First-principles data

| Formula | Symmetry | System | Method | Remark | E$_{f}$ (close antisite pair) [eV] |
|---|---|---|---|---|---|
| BiInO$_{4}$ | No. 65 | one bismuth and one indium atom with their lattice sites swapped, charge: 0 | r²SCAN | - | 0.68 |
| MgTe | F-43m | Mg and Te on each other's sites, charge: 0 | r²SCAN+rVV10 | - | 7.10 |
| brannerite-type zinc metavanadate | No. 12 | one vanadium and one zinc atom with their lattice sites swapped, charge: 0 | r²SCAN | - | 2.34 |
| D1a WNi$_{4}$ | - | one nickel and one tungsten atom with their lattice sites swapped, charge: 0 | r²SCAN | - | 1.43 |
| Ag3NSeO3 | R3c | N and O on each other's sites, charge: 0 | r²SCAN | - | 0.62 |
| BaHo$_{2}$PdO$_{5}$ | No. 127 | one barium and one holmium atom with their lattice sites swapped, charge: 0 | r²SCAN | - | 3.04 |
| cubic Laves phase PuIr$_{2}$ | - | one iridium and one plutonium atom with their lattice sites swapped, charge: 0 | r²SCAN | - | 3.43 |
| MnPd12Ag3 | P4/mmm | Ag and Pd on each other's sites, charge: 0 | r²SCAN | - | -0.05 |
| D022 tantalum trialuminide | - | one aluminum and one tantalum atom with their lattice sites swapped, charge: 0 | r²SCAN | - | 3.62 |
| YCu$_{2}$O$_{4}$ | No. 15 | one copper and one yttrium atom with their lattice sites swapped, charge: 0 | r²SCAN | - | 3.36 |
| half-Heusler TaCoSn | No. 216 | one tin and one tantalum atom with their lattice sites swapped, charge: 0 | r²SCAN | - | 3.00 |
| SnGe$_{7}$Te$_{8}$ | No. 160 | one germanium and one tin atom with their lattice sites swapped, charge: 0 | r²SCAN+rVV10 | - | -0.02 |
| D022 titanium trialuminide | - | one aluminum and one titanium atom with their lattice sites swapped, charge: 0 | r²SCAN | - | 2.07 |
| Ba$_{4}$In$_{2}$Te$_{2}$S$_{5}$ | No. 127 | one barium and one indium atom with their lattice sites swapped, charge: 0 | r²SCAN+rVV10 | - | 3.66 |
| In$_{2}$SbAs | No. 115 | one arsenic and one antimony atom with their lattice sites swapped, charge: 0 | r²SCAN+rVV10 | - | -0.14 |
| YBiO4 | C2/c | Bi and Y on each other's sites, charge: 0 | r²SCAN | - | 1.32 |
| Heusler Co$_{2}$TiSn | - | one tin and one titanium atom with their lattice sites swapped, charge: 0 | r²SCAN | - | 2.23 |
| CuCr2Se4 | Fd-3m | Cr and Cu on each other's sites, charge: 0 | r²SCAN | - | 1.81 |
| LaCuW$_{2}$O$_{8}$ | No. 2 | one copper and one lanthanum atom with their lattice sites swapped, charge: 0 | r²SCAN | ends as another defect, in which an exchanged atom lies far from the site that it was given | 2.12 |
| epsilon-tungsten hemicarbide | - | one carbon and one tungsten atom with their lattice sites swapped, charge: 0 | r²SCAN | ends as another defect, in which an exchanged atom lies far from the site that it was given | 9.17 |
| spinel nickel orthogermanate | - | one germanium and one nickel atom with their lattice sites swapped, charge: 0 | r²SCAN+U | - | 2.69 |
| distorted perovskite calcium hafnium sulfide | - | one calcium and one hafnium atom with their lattice sites swapped, charge: 0 | r²SCAN | - | 1.53 |
| Rh$_{2}$Si | No. 62 | one rhodium and one silicon atom with their lattice sites swapped, charge: 0 | r²SCAN | - | 3.23 |
| lacunar spinel GaMo$_{4}$S$_{8}$ | No. 216 | one gallium and one molybdenum atom with their lattice sites swapped, charge: 0 | r²SCAN | - | 3.11 |